Simulation summary

formula  space group  case  theory  result
CdNaPTe4  I-4, No. 82  -  MACE-MPA-0 (machine-learned potential)  energy of formation -0.22 eV per atom
Ta6CN5  P-6m2, No. 187  -  DFT (PBEsol)  elastic constant C33 852.9 GPa; elastic constant C44 228.5 GPa; Poisson's ratio (Hill average) 0.217; longitudinal speed of sound in a polycrystal 6.715 km/s; transverse speed of sound in a polycrystal 4.037 km/s; elastic Debye temperature 602.8 K
Zr2InAl  P4/mmm  -0.5% biaxial strain in the (100) plane  DFT (r2SCAN)  lowest optical phonon at the zone centre (negative if imaginary) 103.9 cm⁻¹
Zn2HfSnO6  R3  -  DFT (PBEsol)  transverse speed of sound in a polycrystal 2.405 km/s; elastic Debye temperature 358.6 K
ordered Cd0.2Zn0.8S0.8Te0.2  R3m, No. 160  -  AM05  hole mass (harmonic mean over directions) 0.280 m_e
BiGaO4  Cmmm, No. 65  sheared by +6.75% between the [100] and [001] axes  hybrid DFT (HSE06)  calculated smallest direct gap 1.120 eV; energy relative to the unstrained cell 11.27 meV/atom; shear stress 4.617 GPa
SrRa3O4  Cmmm, No. 65  -  PET-MAD-S 1.6 (machine-learned potential)  volume 21.8 Å³ per atom
AlRbPH  P6_3mc, No. 186  -  DFT (PBEsol)  mean electron mass 0.43 electron masses
ZnRhTi  C2/c, No. 15  -  DFT (r2SCAN)  calculated band gap 0.00 eV
Al2LaCaSi2  P-3m1, No. 164  -  DFT (PBEsol)  bulk modulus 68 GPa
RuNiLaSi2  I-4m2, No. 119  -  DFT (PBEsol)  bulk modulus 134 GPa
RhRu7  Fm-3m, No. 225  -  hybrid DFT (HSE06)  calculated band gap 0.00 eV